DFT results

Within rev-vdW-DF2 on r²SCAN+rVV10 geometries, one N2 molecule in glassy MgSiO3 (remark: not checked against measurements; a learned potential made the glass) is found to have an incorporation energy at the lowest-energy site (relative to the isolated gas species, negative if bound, median of 5 supercells) of 0.48 eV.
Within rev-vdW-DF2 on r²SCAN+rVV10 geometries, one CO2 molecule in amorphous TiSi2O6 (remark: not checked against measurements; a learned potential made the glass; for the intact gas, which may also react with the glass; in some cells counted from a lower form of the glass) is found to have an incorporation energy at the lowest-energy site (relative to the isolated gas species, negative if bound, median of 5 supercells) of -0.42 eV.
One HF molecule in amorphous SiOₓ with x = 1.75 (modelled as Si40O70) was studied in PBE0-D3(BJ) on r²SCAN+rVV10 geometries (remark: not checked against measurements; the glass is a bond-switching model), where its incorporation energy at the lowest-energy site (relative to the isolated gas species, negative if bound, median of 5 supercells) equals -0.42 eV.
One N2 molecule in glassy Y2O3 was studied in r²SCAN+rVV10 (remark: not checked against measurements; a learned potential made the glass; in some cells counted from a lower form of the glass), where its incorporation energy at the lowest-energy site (relative to the isolated gas species, negative if bound, median of 5 supercells) equals 0.27 eV and its E_sol + ΔZPE (lowest-energy site, free-gas reference, negative if bound, median of 5 cells) equals 0.34 eV.